First-principles data

Q: What does DFT-r2SCAN give for substitutional chromium on the tin site (Cr_Sn) in strontium orthostannate (P4_2/ncm, #138) (sublattice concentration 1/4)?
A: The net μ_spin per cell is 2 μB and the maximum spin magnetic moment on a single atom is 1.898 μB.

Q: What does DFT-r2SCAN give for substitutional tin on the vanadium site (Sn_V) in BaMgAg2V2O8 (P-3, #147) (sublattice concentration 1/6)?
A: The net μ_spin per cell is 1 μB and the maximum spin magnetic moment on a single atom is 0.271 μB.